According to SevenNet-l3i5 (machine-learned potential), Y2O3 (space group Pccn) has an E_form of -3.38 eV per atom. When Y2O3 (Ia-3) is measured, the formation enthalpy is -1900 kJ/mol (298 K).

At the PBE+D3(BJ) level, hexagonal CoVS2Se2 (space group P-6m2) shows a crystal density of 5.298 g/cm³, an avg. NN distance rNN of 2.355 Å, a unit cell dimension a of 3.261 Å, a lattice parameter c of 11.30 Å and an average Co-site bond length (6 nearest neighbors) of 2.242 Å.